Simulation summary

| Crystal | Symmetry | System | Method | Remark | Result |
|---|---|---|---|---|---|
| clean ruthenium (0001) surface | - | reaction Hf(OtBu)4 → C16H35HfO4* + H* (by C-H scission; Hf(OtBu)4 = tetrakis(tert-butoxo)hafnium) at a full inhibitor layer of trimethoxy(propyl)silane (bound by Si(nPr)(OMe)3 → SiC6H15O3* + ½ H2; 1.9 per nm²), supercell area 1.57 nm², p_gas = 10 Pa | transition-state theory on rev-vdW-DF2//r²SCAN+rVV10 | not checked against measurements; an unconfirmed saddle; assumes that the H is carried off; the inhibitors move aside, over an unknown barrier; with estimated vibrations | log10 of the net turnover frequency in s⁻¹ at 150 °C, neglecting competing reactions -12.3; log10 of the net turnover frequency in s⁻¹ at 250 °C, neglecting competing reactions -11.0; log10 of the net turnover frequency in s⁻¹ at 350 °C, neglecting competing reactions -10.1 |
| InGaZnO₄ | P2/m | Sn_Ga–V_O center, Ga and Zn ordered in rows, charge +1, on the O site with 2 Ga at 1.88 to 2.15 Å and 2 Zn at 1.97 Å, atom: Zn with 4 O at 1.96 to 2.23 Å, 2.0 Å from the defect | r²SCAN ΔSCF | such values missed their lab check, which had only other elements | Zn 2p core-level shift relative to the perfect crystal 0.76 eV; initial-state component of the zinc 2p XPS chemical shift, referenced to the defect-free host 1.22 eV; screening contribution to the Zn 2p binding-energy shift with respect to the pristine crystal -0.46 eV |
| HfO₂ (amorphous, 6.7 surface OH per nm²) | - | Cl atom (bonded to Hf, and to Hf of the surface) of intact adsorbed HfCl4, adsorbate coverage of 0.84 per nm² | r²SCAN on r²SCAN+rVV10 geometries | one small patch, and a learned potential made the glass | ground-state Bader charge of Cl -0.68 e; atoms-in-molecules (AIM) charge on Cl with the core vacancy present and its charge counted 0.04 e; core-hole-induced increase in the adsorbate's Bader electron count (overestimates CT) 0.15 |
| α-cristobalite SiO2(101) with 4.9 single silanols per nm² | - | reaction O-SiMe2(NMe2)* + H2O → O-SiMe2(OH)* + HNMe2 (co-reactant's ligand exchange; following O-H* + SiMe2(NMe2)2 → O-SiMe2(NMe2)* + HNMe2; the grafted Si is bonded to one O of the surface), 1.63 nm² cell | ωB97M-V//r²SCAN+rVV10 with a CCSD(T) cluster correction | r2SCAN+rVV10 missed its lab check on barriers; a higher saddle may lie on the way | activation energy with respect to the adsorbed reactant 1.00 eV; apparent activation energy (TS relative to the separated reactants) 0.31 eV; E_a,rev (from adsorbed products) 0.72 eV |